DFT results

r2SCAN meta-GGA gives a platinum-for-nickel substitution in Al4Cu2NiRh (C2) (1 in 4) a cell length a of 5.904 angstrom, a unit-cell parameter b of 11.74 angstrom, a cell parameter along the c axis of 2.975 angstrom, an avg. dopant–NN distance (8 neighbors) of 2.583 angstrom and a relative change in mean atomic volume of 1.424 %.